Calculated properties

amorphous SiO$_2$ with 4.1 OH groups/nm², surface O atom (bonded to Si, and to Al of the adsorbate; 0.4 Å below the adsorbate-free surface's top heavy atom; one of 3 alike) beside the adsorbed product of the step O-H* + (O)2AlCl* → (O)3Al* + HCl (earlier: AlCl3 monomer binds at O-H and loses Cl as HCl, then the grafted group loses Cl as HCl to another O-H), coverage 0.69 per nm² by r2SCAN+rVV10 (remark: one small patch, and a learned potential made the glass; the surface is metastable, as it has a lower form; the product may have lower forms) -> internuclear distance of the oxygen-silicon bond 1.62 Å, length of the O-Al bond to the adsorbed species 1.75 Å